Compound  Space group  Functional  Result
Na2PbP4O12  P4/nbm  DFT-r2SCAN  Bader volume averaged over Na sites 8.6 Å³; Bader volume averaged over Pb sites 20.4 Å³; Bader volume averaged over P sites 2.9 Å³; Bader volume averaged over O sites 16.1 Å³
Sr2PdAu4Ge3  P-4m2  DFT-r2SCAN  Bader volume averaged over Sr sites 18.7 Å³; Bader volume averaged over Pd sites 20.5 Å³; Bader volume averaged over Au sites 24.9 Å³; Bader volume averaged over Ge sites 18.9 Å³
C8H14O6  P21  r2SCAN+rVV10  Bader volume averaged over C sites 6.7 Å³; Bader volume averaged over H sites 5.3 Å³; Bader volume averaged over O sites 15.9 Å³
Mg3SeS2  Immm  DFT-r2SCAN  Bader volume averaged over Mg sites 5.8 Å³; Bader volume averaged over Se sites 33.1 Å³; Bader volume averaged over S sites 30.4 Å³
Cu15Zn4Ge  P4/mmm  DFT-r2SCAN  Bader volume averaged over Cu sites 11.9 Å³; Bader volume averaged over Zn sites 11.7 Å³; Bader volume averaged over Ge sites 14.6 Å³
Cs2MnP4O12  P2_1/c  r2SCAN+U  Bader volume averaged over Cs sites 35.4 Å³; Bader volume averaged over Mn sites 10.2 Å³; Bader volume averaged over P sites 3.0 Å³; Bader volume averaged over O sites 16.8 Å³
CaNi4As2  P4_2/mnm  DFT-r2SCAN  Bader volume averaged over Ca sites 12.0 Å³; Bader volume averaged over Ni sites 12.3 Å³; Bader volume averaged over As sites 18.2 Å³
V2Rh9Ir  P4/mmm  DFT-r2SCAN  Bader volume averaged over V sites 9.1 Å³; Bader volume averaged over Rh sites 14.4 Å³; Bader volume averaged over Ir sites 15.4 Å³
LaYRh4  F-43m  DFT-r2SCAN  Bader volume averaged over La sites 19.5 Å³; Bader volume averaged over Y sites 14.7 Å³; Bader volume averaged over Rh sites 18.7 Å³
Mn2FeTa6O18  C2/m  r2SCAN+U  Bader volume averaged over Mn sites 9.7 Å³; Bader volume averaged over Fe sites 9.6 Å³; Bader volume averaged over Ta sites 9.0 Å³; Bader volume averaged over O sites 13.0 Å³
HfAgIn  Cmcm  DFT-r2SCAN  Bader volume averaged over Hf sites 17.4 Å³; Bader volume averaged over Ag sites 20.3 Å³; Bader volume averaged over In sites 22.0 Å³
CH5B9Br5Cs  P4/nmm  r2SCAN+rVV10  Bader volume averaged over Cs sites 39.5 Å³; Bader volume averaged over B sites 6.1 Å³; Bader volume averaged over C sites 14.5 Å³; Bader volume averaged over H sites 10.9 Å³; Bader volume averaged over Br sites 38.2 Å³
Ti4Sn2N  Pbam  DFT-r2SCAN  Bader volume averaged over Ti sites 12.2 Å³; Bader volume averaged over Sn sites 27.7 Å³; Bader volume averaged over N sites 12.5 Å³
C14H9N3O3  P2_1  r2SCAN+rVV10  Bader volume averaged over C sites 10.1 Å³; Bader volume averaged over H sites 6.3 Å³; Bader volume averaged over O sites 15.5 Å³; Bader volume averaged over N sites 13.2 Å³
Ba3S4Br2  C2/c  r2SCAN+rVV10  Bader volume averaged over Ba sites 27.0 Å³; Bader volume averaged over S sites 28.5 Å³; Bader volume averaged over Br sites 41.6 Å³
Ba2UN3  Cmme  DFT-r2SCAN  Bader volume averaged over Ba sites 26.7 Å³; Bader volume averaged over U sites 22.6 Å³; Bader volume averaged over N sites 17.3 Å³